Relaxed structures from a DFT study of Na on Al's site in GaAlSb2 (P-4m2)

They can include metastable forms and reference structures, such as a clean host or a free molecule. Learned potentials proposed many of the starting structures, and made any amorphous part.

A periodic cell (Al23Ga24NaSb48), relaxed in r2SCAN+rVV10:
96
Lattice="8.6766 0 -12.2576 4.3383 13.0149 -6.1288 8.6766 4.3383 12.2576" pbc="T T T"
Al 10.851 6.511 -15.309
Al 10.88 10.858 -15.304
Sb 10.842 8.685 -13.768
Sb 10.834 13.052 -13.8
Sb 15.188 12.64 -13.488
Ga 13.01 8.689 -12.253
Ga 8.681 8.679 -12.229
Ga 12.945 13.084 -12.218
Sb 8.672 2.193 -10.728
Sb 8.693 6.508 -10.719
Sb 12.985 6.539 -10.693
Sb 13.026 10.85 -10.729
Sb 8.675 10.867 -10.732
Sb 17.344 15.236 -10.742
Na 11.042 1.807 -9.19
Al 6.524 6.519 -9.183
Al 10.844 10.836 -9.205
Al 6.509 10.874 -9.179
Al 15.193 10.871 -9.179
Al 10.82 6.493 -9.115
Sb 10.853 4.248 -7.713
Sb 6.528 4.342 -7.657
Sb 10.899 12.998 -7.694
Sb 6.508 8.698 -7.647
Sb 10.846 8.691 -7.639
Sb 15.183 8.694 -7.638
Sb 6.488 13.036 -7.635
Sb 15.197 13.036 -7.634
Ga 8.73 4.414 -6.169
Ga 8.708 13.026 -6.186
Ga 4.345 0.026 -6.125
Ga 4.372 4.352 -6.119
Ga 12.929 4.422 -6.144
Ga 4.344 8.713 -6.114
Ga 8.668 8.712 -6.118
Ga 13.007 8.708 -6.117
Ga 13.019 13.042 -6.117
Ga 17.365 13.03 -6.106
Sb 4.353 2.19 -4.594
Sb 8.687 2.244 -4.602
Sb 4.341 6.53 -4.605
Sb 8.679 6.537 -4.598
Sb 13.024 6.552 -4.577
Sb 4.343 10.894 -4.616
Sb 8.685 10.887 -4.604
Sb 13.013 10.88 -4.598
Sb 17.355 10.865 -4.588
Sb 13.093 15.204 -4.584
Sb 17.39 15.207 -4.593
Al 2.183 2.183 -3.051
Al 6.517 2.179 -3.056
Al 10.848 2.182 -3.056
Al 6.51 6.487 -3.075
Al 10.841 6.533 -3.052
Al 6.501 10.781 -3.072
Al 10.844 10.867 -3.056
Al 15.176 10.867 -3.058
Al 15.184 6.53 -3.042
Al 15.244 15.193 -3.031
Sb 6.511 4.337 -1.507
Sb 15.155 4.331 -1.548
Sb 2.137 4.352 -1.506
Sb 10.84 4.356 -1.516
Sb 6.507 8.611 -1.503
Sb 10.838 8.702 -1.511
Sb 15.161 8.71 -1.525
Sb 10.859 13.034 -1.507
Sb 15.194 13.023 -1.5
Ga 4.303 4.407 0.002
Ga 8.675 4.352 0.019
Ga 13.01 4.359 0.007
Ga 17.291 4.421 0
Ga 8.673 8.692 0.012
Ga 13.004 8.694 0.01
Ga 17.297 8.661 0.022
Ga 13.022 13.036 0.023
Ga 8.728 13.018 0.08
Sb 4.618 2.189 1.35
Sb 8.656 6.523 1.541
Sb 12.967 6.527 1.532
Sb 13.032 10.864 1.539
Sb 13.012 15.208 1.54
Sb 8.723 10.823 1.592
Al 15.178 6.54 2.996
Al 6.577 2.204 3.08
Al 6.49 6.52 3.078
Al 10.821 6.512 3.079
Al 10.893 10.835 3.114
Al 10.822 15.179 3.056
Sb 6.483 4.362 4.64
Sb 10.839 4.351 4.632
Sb 10.862 8.667 4.639
Sb 10.852 13.026 4.621
Ga 8.66 4.363 6.145
Ga 8.679 8.694 6.144
Sb 8.68 6.532 7.675

A periodic cell (Al23Ga24NaSb48), relaxed in r2SCAN+rVV10:
96
Lattice="8.6766 0 -12.2576 4.3383 13.0149 -6.1288 8.6766 4.3383 12.2576" pbc="T T T"
Al 10.876 10.858 -15.304
Sb 10.844 8.683 -13.771
Sb 10.834 13.053 -13.8
Sb 15.19 12.614 -13.465
Ga 13.013 8.679 -12.257
Ga 8.684 8.678 -12.226
Ga 12.94 13.075 -12.212
Sb 8.674 2.198 -10.724
Sb 8.696 6.506 -10.718
Sb 12.986 6.533 -10.693
Sb 13.028 10.84 -10.728
Sb 8.675 10.868 -10.73
Sb 17.349 15.242 -10.742
Na 11.028 1.74 -9.201
Al 6.524 6.52 -9.186
Al 10.844 10.828 -9.2
Al 6.512 10.879 -9.172
Al 15.194 10.874 -9.178
Al 10.823 6.472 -9.111
Sb 10.87 4.218 -7.73
Sb 6.522 4.34 -7.664
Sb 10.896 12.994 -7.692
Sb 6.513 8.696 -7.648
Sb 10.847 8.679 -7.64
Sb 15.181 8.698 -7.637
Sb 6.492 13.042 -7.627
Sb 15.192 13.041 -7.638
Ga 8.736 4.394 -6.198
Ga 8.708 13.041 -6.173
Ga 4.344 0.025 -6.127
Ga 4.372 4.351 -6.12
Ga 12.932 4.426 -6.146
Ga 4.348 8.711 -6.115
Ga 8.67 8.707 -6.117
Ga 13.006 8.708 -6.116
Ga 13.016 13.046 -6.114
Ga 17.363 13.034 -6.114
Sb 4.354 2.189 -4.595
Sb 8.685 2.24 -4.608
Sb 4.347 6.528 -4.605
Sb 8.691 6.519 -4.619
Sb 13.025 6.552 -4.577
Sb 4.344 10.89 -4.612
Sb 8.687 10.888 -4.604
Sb 13.014 10.883 -4.599
Sb 17.356 10.872 -4.592
Sb 13.087 15.206 -4.582
Sb 17.386 15.206 -4.593
Al 6.518 2.173 -3.058
Al 10.848 2.186 -3.063
Al 2.176 6.512 -3.056
Al 6.525 6.481 -3.087
Al 10.842 6.533 -3.057
Al 6.504 10.77 -3.067
Al 10.845 10.874 -3.054
Al 15.178 10.866 -3.06
Al 2.184 2.184 -3.05
Al 15.186 6.527 -3.044
Al 15.24 15.193 -3.031
Sb 6.521 4.336 -1.517
Sb 15.158 4.331 -1.545
Sb 2.142 4.352 -1.508
Sb 10.839 4.356 -1.519
Sb 6.511 8.6 -1.504
Sb 10.837 8.703 -1.515
Sb 15.165 8.707 -1.526
Sb 10.856 13.04 -1.506
Sb 15.199 13.022 -1.5
Ga 4.316 4.413 -0.013
Ga 8.676 4.352 0.02
Ga 13.009 4.355 0.003
Ga 17.295 4.422 0.008
Ga 8.676 8.688 0.012
Ga 13.005 8.696 0.006
Ga 17.303 8.661 0.021
Ga 13.025 13.039 0.021
Ga 8.734 13.019 0.092
Sb 4.601 2.208 1.363
Sb 8.657 6.522 1.541
Sb 12.967 6.526 1.525
Sb 13.032 10.866 1.535
Sb 13.02 15.207 1.544
Sb 8.727 10.819 1.596
Al 15.176 6.538 2.99
Al 6.57 2.214 3.082
Al 6.491 6.523 3.08
Al 10.823 6.512 3.076
Al 10.898 10.833 3.117
Al 10.827 15.182 3.056
Sb 6.491 4.368 4.646
Sb 10.84 4.353 4.63
Sb 10.861 8.664 4.639
Sb 10.856 13.027 4.619
Ga 8.668 4.364 6.15
Ga 8.679 8.699 6.144
Sb 8.684 6.535 7.674

A periodic cell (Al11Ga12NaSb24), relaxed in r2SCAN+rVV10 with forces of up to 0.15 eV/Å left:
48
Lattice="-4.3383 -8.6766 -6.1288 4.3383 -8.6766 6.1288 -8.6766 4.3383 6.1288" pbc="T T T"
Al -6.467 -6.514 -3.176
Na -2.099 -6.399 -2.572
Sb -6.507 -8.654 -1.551
Sb -6.51 -4.365 -1.57
Sb -2.164 -13.058 -1.523
Sb -2.183 -8.95 -1.343
Sb -2.17 -3.91 -1.219
Ga 0.003 -17.306 0.005
Ga -0.009 -13.107 0.004
Ga -4.384 -8.734 0.034
Ga 0.015 -8.744 0.03
Ga -8.649 -4.291 -0.024
Ga -4.416 -4.285 0.049
Sb 0.009 -10.925 1.536
Sb -8.651 -6.501 1.479
Sb -4.335 -6.516 1.514
Sb 0.008 -6.514 1.497
Sb -8.747 -2.176 1.517
Sb 0.104 -15.208 1.585
Sb -4.38 -10.903 1.569
Sb -4.363 -2.109 1.59
Sb 0.047 -2.098 1.578
Al -2.167 -10.855 3.047
Al -10.785 -6.541 3.041
Al -2.153 -6.502 3.031
Al -6.589 -2.16 3.009
Al -6.55 -10.873 3.082
Al -6.511 -6.525 3.054
Al -2.148 -2.157 3.061
Sb -6.513 -13.047 4.607
Sb -6.516 -8.692 4.597
Sb -2.166 -8.673 4.559
Sb 2.182 -8.673 4.605
Sb -6.537 -4.338 4.572
Sb -2.176 -4.338 4.576
Sb -6.528 0.008 4.581
Ga -4.316 -8.749 6.092
Ga -0.011 -8.687 6.096
Ga -4.36 -4.344 6.082
Ga -0.013 -4.346 6.105
Ga -4.344 0.007 6.082
Ga -8.613 0.07 6.192
Sb -4.328 -6.531 7.583
Sb -0.019 -6.519 7.634
Sb -4.34 -2.173 7.611
Al -6.479 -6.491 9.118
Al -2.192 -6.507 9.161
Al -6.499 -2.18 9.152

A periodic cell (Al23Ga24NaSb48), relaxed in r2SCAN+rVV10 with forces of up to 0.15 eV/Å left:
96
Lattice="8.6766 0 -12.2576 4.3383 13.0149 -6.1288 8.6766 4.3383 12.2576" pbc="T T T"
Al 10.877 10.854 -15.299
Sb 10.845 8.679 -13.761
Sb 10.834 13.048 -13.794
Sb 15.193 12.599 -13.464
Ga 8.683 8.674 -12.222
Ga 13.014 8.677 -12.247
Ga 12.948 13.07 -12.212
Sb 8.647 2.192 -10.741
Sb 8.693 6.499 -10.714
Sb 12.986 6.526 -10.691
Sb 13.027 10.839 -10.721
Sb 8.675 10.862 -10.726
Sb 17.345 15.229 -10.738
Na 10.971 1.758 -9.166
Al 6.525 6.513 -9.177
Al 10.842 10.833 -9.196
Al 6.512 10.875 -9.167
Al 15.194 10.868 -9.171
Al 10.822 6.478 -9.113
Sb 10.87 4.229 -7.718
Sb 6.529 4.334 -7.651
Sb 10.894 12.995 -7.684
Sb 6.514 8.694 -7.643
Sb 10.848 8.684 -7.641
Sb 15.18 8.692 -7.63
Sb 6.492 13.038 -7.622
Sb 15.197 13.034 -7.629
Ga 8.739 4.397 -6.173
Ga 8.709 13.039 -6.162
Ga 4.346 0.022 -6.118
Ga 4.371 4.348 -6.114
Ga 12.939 4.422 -6.132
Ga 4.349 8.706 -6.109
Ga 8.673 8.703 -6.112
Ga 13.004 8.703 -6.111
Ga 13.018 13.041 -6.114
Ga 17.367 13.027 -6.102
Sb 4.352 2.187 -4.585
Sb 8.69 2.232 -4.599
Sb 4.345 6.524 -4.601
Sb 8.679 6.525 -4.597
Sb 13.029 6.55 -4.565
Sb 4.339 10.888 -4.611
Sb 8.69 10.883 -4.603
Sb 13.016 10.88 -4.6
Sb 17.359 10.862 -4.583
Sb 13.085 15.197 -4.574
Sb 17.385 15.204 -4.588
Al 6.519 2.17 -3.05
Al 10.849 2.178 -3.052
Al 6.514 6.471 -3.071
Al 6.503 10.762 -3.07
Al 10.847 10.865 -3.053
Al 15.177 10.864 -3.057
Al 2.181 2.18 -3.043
Al 2.178 6.506 -3.045
Al 10.839 6.53 -3.048
Al 15.187 6.522 -3.035
Al 15.237 15.189 -3.026
Sb 2.145 4.348 -1.498
Sb 6.515 4.327 -1.502
Sb 15.151 4.319 -1.546
Sb 10.837 4.351 -1.513
Sb 6.51 8.597 -1.499
Sb 10.836 8.698 -1.506
Sb 15.161 8.708 -1.524
Sb 10.863 13.03 -1.503
Sb 15.196 13.017 -1.494
Ga 8.676 4.342 0.027
Ga 4.317 4.386 0.012
Ga 13.006 4.351 0.007
Ga 17.288 4.411 0.001
Ga 8.674 8.682 0.021
Ga 13.005 8.687 0.012
Ga 17.3 8.66 0.016
Ga 13.026 13.03 0.029
Ga 8.737 13.01 0.087
Sb 4.561 2.19 1.405
Sb 8.654 6.513 1.548
Sb 12.956 6.519 1.534
Sb 13.032 10.856 1.541
Sb 13.019 15.202 1.548
Sb 8.724 10.815 1.6
Al 15.167 6.534 2.996
Al 6.564 2.205 3.084
Al 6.488 6.516 3.086
Al 10.817 6.51 3.086
Al 10.896 10.833 3.119
Al 10.825 15.172 3.057
Sb 10.841 4.348 4.636
Sb 10.86 8.666 4.645
Sb 10.855 13.022 4.627
Sb 6.489 4.36 4.651
Ga 8.678 8.693 6.15
Ga 8.668 4.358 6.153
Sb 8.68 6.528 7.68

A periodic cell (Al23Ga24NaSb48, charge -1, atomic moments summing to 0.5 μB), relaxed in r2SCAN+rVV10:
96
Lattice="8.6766 0 -12.2576 4.3383 13.0149 -6.1288 8.6766 4.3383 12.2576" pbc="T T T"
Al 10.884 10.835 -15.314
Sb 10.857 8.656 -13.783
Sb 10.871 13.009 -13.778
Sb 15.192 13.024 -13.765
Ga 8.687 8.649 -12.259
Ga 13.065 12.94 -12.27
Ga 8.702 13 -12.268
Ga 13.017 8.655 -12.242
Sb 8.655 2.158 -10.751
Sb 13.031 6.458 -10.762
Sb 8.68 6.473 -10.747
Sb 8.682 10.831 -10.738
Sb 13.012 10.809 -10.701
Sb 17.364 15.131 -10.732
Al 6.528 6.494 -9.185
Al 10.86 6.565 -9.239
Al 6.516 10.841 -9.19
Al 15.193 10.825 -9.178
Al 10.852 10.857 -9.198
Al 15.197 15.175 -9.194
Na 10.862 2.526 -8.993
Sb 6.513 4.306 -7.671
Sb 10.864 13.018 -7.672
Sb 6.517 8.67 -7.647
Sb 10.851 8.708 -7.638
Sb 15.192 8.658 -7.638
Sb 6.523 13.001 -7.639
Sb 15.199 13.007 -7.647
Sb 10.85 4.799 -7.286
Ga 4.365 4.316 -6.12
Ga 4.358 8.682 -6.105
Ga 8.681 8.688 -6.118
Ga 13.024 8.676 -6.121
Ga 8.72 13.044 -6.133
Ga 13.019 13.026 -6.139
Ga 17.37 13.009 -6.126
Ga 13.109 4.337 -6.038
Ga 8.595 4.359 -6.034
Sb 8.698 2.126 -4.616
Sb 4.359 2.151 -4.6
Sb 4.348 6.501 -4.6
Sb 17.366 10.845 -4.599
Sb 4.373 10.857 -4.595
Sb 8.678 10.864 -4.606
Sb 13.007 10.861 -4.612
Sb 13.069 15.185 -4.597
Sb 17.392 15.18 -4.597
Sb 13.055 6.542 -4.544
Sb 8.652 6.561 -4.545
Al 2.19 2.149 -3.056
Al 6.537 2.164 -3.077
Al 2.181 6.47 -3.054
Al 10.84 10.85 -3.062
Al 15.178 10.851 -3.086
Al 10.854 15.153 -3.136
Al 15.227 15.177 -3.064
Al 6.495 6.533 -3.029
Al 10.853 6.502 -3.042
Al 15.227 6.515 -3.021
Al 6.526 10.875 -3.021
Sb 6.544 4.343 -1.557
Sb 2.181 4.315 -1.505
Sb 10.856 4.327 -1.515
Sb 15.191 4.314 -1.533
Sb 6.501 8.691 -1.501
Sb 10.839 8.683 -1.51
Sb 15.17 8.71 -1.532
Sb 10.831 13.019 -1.519
Sb 15.188 13.009 -1.522
Ga 4.4 4.254 -0.024
Ga 8.682 4.328 0
Ga 13.029 4.331 0.002
Ga 17.346 4.352 0.003
Ga 17.326 8.61 -0.008
Ga 8.668 8.677 0.019
Ga 13.012 8.669 0.007
Ga 8.637 12.939 -0.005
Ga 13.004 13.003 -0.013
Sb 4.367 2.153 1.502
Sb 8.658 6.502 1.53
Sb 12.973 6.503 1.531
Sb 13.031 10.846 1.534
Sb 13.021 15.17 1.526
Sb 8.712 10.825 1.581
Al 15.186 6.473 3.001
Al 6.491 6.487 3.072
Al 10.82 6.49 3.068
Al 10.88 10.816 3.1
Al 10.847 15.16 3.06
Sb 6.516 4.302 4.588
Sb 10.853 4.329 4.618
Sb 10.863 8.65 4.631
Sb 10.87 13.004 4.619
Ga 8.674 4.322 6.128
Ga 8.685 8.665 6.142
Sb 8.694 6.496 7.661

A periodic cell (Al23Ga24NaSb48, charge -1, atomic moments summing to 0.5 μB), relaxed in r2SCAN+rVV10:
96
Lattice="8.6766 0 -12.2576 4.3383 13.0149 -6.1288 8.6766 4.3383 12.2576" pbc="T T T"
Al 10.883 10.851 -15.31
Sb 10.849 8.681 -13.771
Sb 10.842 13.044 -13.8
Sb 15.191 12.606 -13.487
Ga 13.018 8.664 -12.25
Ga 8.685 8.672 -12.232
Ga 12.954 13.033 -12.203
Sb 8.622 2.186 -10.761
Sb 17.342 15.222 -10.759
Sb 8.697 6.503 -10.723
Sb 12.996 6.505 -10.718
Sb 13.01 10.823 -10.715
Sb 8.678 10.86 -10.729
Al 6.526 6.508 -9.187
Al 10.844 10.834 -9.187
Al 6.511 10.873 -9.176
Al 15.194 10.856 -9.187
Al 15.189 15.182 -9.2
Na 10.859 1.838 -9.078
Al 10.842 6.494 -9.133
Sb 6.531 4.332 -7.657
Sb 10.861 4.319 -7.678
Sb 6.514 8.689 -7.653
Sb 10.882 13.007 -7.688
Sb 10.847 8.689 -7.643
Sb 15.186 8.686 -7.646
Sb 6.51 13.036 -7.627
Sb 15.196 13.025 -7.643
Ga 8.741 4.408 -6.161
Ga 4.352 0.016 -6.122
Ga 4.374 4.341 -6.123
Ga 12.96 4.419 -6.143
Ga 4.347 8.698 -6.122
Ga 8.678 8.704 -6.118
Ga 13.015 8.705 -6.119
Ga 13.019 13.042 -6.128
Ga 17.368 13.023 -6.119
Ga 8.728 13.08 -6.149
Sb 4.354 2.183 -4.59
Sb 8.689 2.224 -4.62
Sb 4.344 6.52 -4.607
Sb 8.679 6.54 -4.597
Sb 13.038 6.551 -4.583
Sb 4.347 10.887 -4.623
Sb 8.695 10.893 -4.624
Sb 13.015 10.882 -4.606
Sb 17.365 10.861 -4.591
Sb 13.088 15.203 -4.59
Sb 17.394 15.201 -4.6
Al 6.533 2.172 -3.068
Al 6.519 6.475 -3.075
Al 10.853 6.526 -3.064
Al 6.521 10.763 -3.093
Al 10.845 10.861 -3.06
Al 15.182 10.868 -3.067
Al 2.184 2.18 -3.046
Al 2.184 6.499 -3.046
Al 15.196 6.526 -3.048
Al 15.241 15.192 -3.046
Sb 15.159 4.322 -1.562
Sb 2.169 4.343 -1.494
Sb 6.518 4.333 -1.527
Sb 10.847 4.346 -1.534
Sb 6.506 8.614 -1.519
Sb 10.84 8.694 -1.517
Sb 15.171 8.71 -1.531
Sb 10.862 13.044 -1.535
Sb 15.198 13.024 -1.507
Ga 4.359 4.327 0.015
Ga 8.683 4.342 0
Ga 13.014 4.349 -0.007
Ga 17.302 4.405 -0.02
Ga 8.674 8.678 0.006
Ga 13.011 8.685 0.003
Ga 17.321 8.66 0.007
Ga 13.019 13.027 0.006
Ga 8.746 13.001 0.062
Sb 4.431 2.184 1.497
Sb 8.655 6.511 1.531
Sb 12.959 6.516 1.524
Sb 13.032 10.858 1.53
Sb 13.018 15.199 1.533
Sb 8.723 10.82 1.578
Al 6.549 2.199 3.025
Al 15.164 6.525 2.995
Al 10.822 15.174 3.038
Al 6.489 6.506 3.073
Al 10.814 6.507 3.075
Al 10.89 10.825 3.106
Sb 6.495 4.345 4.62
Sb 10.849 4.347 4.624
Sb 10.861 8.663 4.638
Sb 10.854 13.021 4.607
Ga 8.666 4.351 6.134
Ga 8.678 8.688 6.142
Sb 8.689 6.521 7.667

A periodic cell (Al11Ga12NaSb24, charge -1, atomic moments summing to 0.5 μB), relaxed in r2SCAN+rVV10:
48
Lattice="-4.3383 -8.6766 -6.1288 4.3383 -8.6766 6.1288 -8.6766 4.3383 6.1288" pbc="T T T"
Al -2.191 -10.883 -3.089
Al -6.548 -6.478 -3.13
Sb -2.145 -4.694 -1.685
Sb -2.216 -13.06 -1.566
Sb -6.522 -8.636 -1.538
Sb -6.471 -4.344 -1.547
Sb -2.201 -9.061 -1.136
Ga -4.222 -4.329 -0.097
Ga -0.073 -4.276 -0.103
Ga -0.062 -12.988 -0.05
Ga -8.688 -8.592 0.009
Ga -8.593 -4.174 0.014
Ga -4.455 -8.692 0.122
Sb -0.098 -15.092 1.479
Sb 0.021 -10.883 1.546
Sb -4.349 -6.458 1.529
Sb -8.662 -6.404 1.528
Sb 0.012 -6.428 1.488
Sb -4.258 -2.176 1.484
Sb -0.008 -2.113 1.478
Sb -8.56 -2.007 1.505
Sb -4.403 -10.897 1.595
Na -10.82 -3.182 2.633
Al -2.148 -6.474 3.026
Al -6.425 -2.118 2.999
Al 2.166 -11.062 3.109
Al -6.554 -10.848 3.138
Al -2.171 -10.847 3.055
Al -6.505 -6.479 3.086
Al -2.132 -2.141 3.065
Sb 2.134 -8.785 4.531
Sb -2.143 -8.639 4.537
Sb -6.508 -8.643 4.623
Sb -6.509 -4.281 4.583
Sb -2.188 -4.318 4.595
Sb -6.497 0.026 4.591
Sb -6.518 -12.996 4.68
Ga 0 -8.677 6.104
Ga -4.273 -8.601 6.087
Ga 4.237 -8.568 6.118
Ga -4.358 -4.288 6.138
Ga -0.028 -4.342 6.129
Ga -8.603 -4.327 6.213
Sb -0.066 -6.512 7.646
Sb -4.367 -6.463 7.657
Sb -4.34 -2.111 7.655
Al -2.208 -6.46 9.215
Al -6.525 -2.238 9.165

A periodic cell (Al23Ga24NaSb48, charge -1, atomic moments summing to 0.5 μB), relaxed in r2SCAN+rVV10 with forces of up to 0.10 eV/Å left:
96
Lattice="8.6766 0 -12.2576 4.3383 13.0149 -6.1288 8.6766 4.3383 12.2576" pbc="T T T"
Al 10.882 10.849 -15.316
Sb 10.838 8.681 -13.775
Sb 10.833 13.039 -13.8
Sb 15.176 12.596 -13.381
Ga 8.673 8.669 -12.235
Ga 13.003 8.66 -12.249
Ga 12.908 13.034 -12.162
Sb 8.579 2.276 -10.751
Sb 17.356 15.224 -10.758
Sb 8.69 6.502 -10.725
Sb 12.984 6.506 -10.71
Sb 12.996 10.81 -10.702
Sb 8.665 10.857 -10.728
Al 6.52 6.499 -9.19
Al 10.825 10.758 -9.179
Al 15.199 10.843 -9.195
Al 6.506 10.881 -9.161
Al 15.193 15.175 -9.213
Al 10.83 6.324 -9.126
Sb 10.848 3.967 -7.872
Sb 10.831 8.581 -7.662
Sb 6.515 8.688 -7.654
Sb 15.182 8.675 -7.654
Sb 10.867 12.957 -7.699
Sb 15.196 13.017 -7.659
Sb 6.519 4.337 -7.643
Sb 6.509 13.045 -7.6
Ga 12.892 4.34 -6.254
Ga 8.804 4.361 -6.25
Ga 13.015 13.02 -6.156
Ga 4.341 0.013 -6.126
Ga 4.368 4.347 -6.115
Ga 4.354 8.711 -6.119
Ga 8.679 8.699 -6.119
Ga 12.996 8.665 -6.141
Ga 17.366 13.022 -6.134
Ga 8.746 13.124 -6.125
Sb 13.008 6.48 -4.651
Sb 4.344 2.181 -4.592
Sb 8.679 2.236 -4.612
Sb 4.34 6.533 -4.599
Sb 8.7 6.505 -4.646
Sb 4.36 10.912 -4.613
Sb 8.674 10.905 -4.611
Sb 12.998 10.857 -4.636
Sb 17.355 10.864 -4.602
Sb 13.099 15.184 -4.618
Sb 17.397 15.197 -4.609
Al 6.525 2.139 -3.071
Al 2.17 6.5 -3.053
Al 6.546 6.456 -3.111
Al 10.854 6.511 -3.091
Al 15.161 6.497 -3.096
Al 10.841 10.857 -3.074
Al 15.159 10.858 -3.095
Al 15.241 15.184 -3.062
Al 2.178 2.172 -3.043
Al 6.513 10.766 -3.039
Sb 6.529 4.318 -1.551
Sb 15.162 4.324 -1.563
Sb 15.144 8.688 -1.579
Sb 2.166 4.344 -1.506
Sb 10.85 4.339 -1.545
Sb 6.504 8.581 -1.517
Sb 10.846 8.684 -1.543
Sb 10.861 13.039 -1.546
Sb 15.191 13.013 -1.524
Ga 8.689 4.335 -0.014
Ga 13.014 4.348 -0.016
Ga 4.378 4.37 -0.027
Ga 17.283 4.46 0.004
Ga 8.686 8.671 -0.012
Ga 13.007 8.682 -0.01
Ga 17.293 8.698 -0.041
Ga 13.017 13.027 -0.002
Ga 8.773 13.003 0.083
Sb 4.478 2.268 1.498
Sb 8.653 6.507 1.518
Sb 12.952 6.515 1.516
Sb 13.03 10.855 1.521
Sb 13.021 15.2 1.534
Sb 8.734 10.805 1.576
Na 2.195 1.171 2.672
Al 6.589 2.202 3.022
Al 15.132 6.537 3.015
Al 10.829 15.173 3.041
Al 6.491 6.495 3.062
Al 10.808 6.5 3.063
Al 10.898 10.814 3.109
Sb 6.505 4.338 4.617
Sb 10.841 4.339 4.617
Sb 10.86 8.651 4.638
Sb 10.862 13.018 4.607
Ga 8.665 4.354 6.136
Ga 8.673 8.683 6.136
Sb 8.688 6.523 7.667

A periodic cell (Al11Ga12NaSb24), relaxed in HSE06:
48
Lattice="-4.3383 -8.6766 -6.1288 4.3383 -8.6766 6.1288 -8.6766 4.3383 6.1288" pbc="T T T"
Al -6.482 -6.543 -3.187
Na -2.065 -6.088 -2.73
Sb -6.506 -4.391 -1.6
Sb -2.163 -13.035 -1.546
Sb -6.506 -8.659 -1.545
Sb -2.162 -8.721 -1.483
Sb -2.177 -3.768 -1.08
Ga -0.02 -13.121 -0.006
Ga -4.328 -8.715 -0.021
Ga -0.021 -8.742 0
Ga -8.638 -4.337 -0.048
Ga -4.458 -4.304 0.075
Sb -4.354 -10.877 1.529
Sb -0.012 -10.919 1.514
Sb -8.654 -6.519 1.49
Sb -4.339 -6.533 1.525
Sb 0.02 -6.529 1.507
Sb -8.689 -2.221 1.483
Sb 0.076 -15.223 1.572
Sb -4.34 -2.102 1.593
Sb 0.064 -2.079 1.591
Al -2.171 -10.864 3.041
Al -2.149 -6.498 3.025
Al -6.569 -2.191 3.011
Al -6.524 -10.874 3.051
Al -10.774 -6.483 3.079
Al -6.513 -6.54 3.06
Al -2.136 -2.158 3.068
Sb -2.161 -8.673 4.539
Sb -6.502 -13.048 4.581
Sb -6.514 -8.716 4.593
Sb 2.176 -8.695 4.612
Sb -6.538 -4.354 4.577
Sb -2.176 -4.347 4.574
Sb -6.521 -0.012 4.571
Ga -8.66 -12.974 6.117
Ga -4.306 -8.777 6.079
Ga -0.022 -8.682 6.099
Ga -4.362 -4.368 6.086
Ga -0.003 -4.342 6.093
Ga -4.345 -0.013 6.092
Ga -8.575 0.061 6.22
Sb -4.33 -6.564 7.588
Sb -0.034 -6.511 7.63
Sb -4.34 -2.196 7.618
Al -6.499 -6.504 9.102
Al -2.198 -6.521 9.161
Al -6.492 -2.177 9.162

A periodic cell (Al11Ga12NaSb24, charge -1, net moment 1 μB), relaxed in HSE06:
48
Lattice="-4.3383 -8.6766 -6.1288 4.3383 -8.6766 6.1288 -8.6766 4.3383 6.1288" pbc="T T T"
Al -6.512 -6.526 -3.163
Na -2.174 -6.363 -2.917
Sb -2.21 -13.01 -1.573
Sb -6.491 -4.373 -1.584
Sb -6.506 -8.649 -1.531
Sb -2.184 -8.766 -1.404
Sb -2.167 -4.045 -1.273
Ga -0.065 -13.074 -0.037
Ga -4.354 -8.724 0.04
Ga -0.013 -8.732 0.025
Ga -8.63 -4.311 -0.036
Ga -4.398 -4.295 0.06
Ga 0.05 -4.266 0.07
Sb -0.05 -15.207 1.462
Sb -0.015 -10.914 1.518
Sb -8.672 -6.487 1.509
Sb -4.347 -6.513 1.532
Sb 0.007 -6.507 1.498
Sb -8.633 -2.173 1.46
Sb -4.383 -10.884 1.567
Sb -4.328 -2.116 1.576
Sb 0.033 -2.09 1.569
Al -2.154 -6.482 3.032
Al -6.538 -2.151 3.019
Al -6.549 -10.865 3.088
Al -2.176 -10.856 3.053
Al -10.817 -6.461 3.083
Al -6.517 -6.516 3.069
Al -2.144 -2.146 3.08
Sb -2.163 -8.656 4.538
Sb -6.521 -13.036 4.606
Sb -6.527 -8.684 4.599
Sb 2.14 -8.683 4.553
Sb -6.541 -4.327 4.578
Sb -2.189 -4.33 4.589
Sb -6.526 0.013 4.585
Ga -4.307 -8.724 6.086
Ga -0.019 -8.677 6.103
Ga 4.287 -8.655 6.087
Ga -4.375 -4.342 6.108
Ga -0.02 -4.339 6.119
Ga -4.348 0.018 6.109
Sb -4.361 -6.533 7.611
Sb -0.052 -6.514 7.64
Sb -4.351 -2.166 7.633
Al -6.526 -6.515 9.15
Al -2.215 -6.499 9.174
Al -6.522 -2.162 9.166

A periodic cell (Al11Ga12NaSb24, net moment 2 μB), relaxed in HSE06:
48
Lattice="-4.3383 -8.6766 -6.1288 4.3383 -8.6766 6.1288 -8.6766 4.3383 6.1288" pbc="T T T"
Al -6.51 -6.541 -3.173
Na -2.081 -6.162 -2.782
Sb -6.511 -8.678 -1.574
Sb -6.511 -4.382 -1.605
Sb -2.169 -12.994 -1.541
Sb -2.154 -8.805 -1.457
Sb -2.178 -3.806 -1.14
Ga -0.01 -17.313 -0.007
Ga -0.027 -13.092 0.006
Ga -4.362 -8.706 -0.018
Ga -8.651 -4.35 -0.041
Ga -4.458 -4.341 0.062
Sb 0.024 -15.22 1.549
Sb -4.356 -10.877 1.518
Sb -0.017 -10.902 1.516
Sb -8.641 -6.535 1.474
Sb -4.335 -6.542 1.523
Sb 0.011 -6.522 1.512
Sb -8.603 -2.234 1.48
Sb -4.31 -2.142 1.549
Sb 0.058 -2.112 1.548
Al -10.782 -6.499 3.032
Al -2.154 -6.509 3.046
Al -6.506 -2.183 3.029
Al -6.522 -10.864 3.063
Al -2.181 -10.846 3.051
Al -6.51 -6.544 3.062
Al -2.124 -2.182 3.054
Sb -6.513 -13.033 4.595
Sb -6.522 -8.707 4.607
Sb -2.171 -8.678 4.572
Sb 2.166 -8.609 4.589
Sb -6.501 -4.359 4.572
Sb -2.172 -4.349 4.58
Sb -6.505 -0.012 4.57
Ga -4.333 -8.746 6.117
Ga -0.011 -8.678 6.109
Ga -8.652 -4.372 6.127
Ga -4.345 -4.372 6.11
Ga -0.007 -4.353 6.106
Ga -4.33 -0.032 6.094
Ga -8.576 0.032 6.204
Sb -4.348 -6.553 7.625
Sb -0.049 -6.517 7.637
Sb -4.334 -2.195 7.625
Al -6.52 -6.4 9.136
Al -2.205 -6.508 9.185
Al -6.495 -2.124 9.165
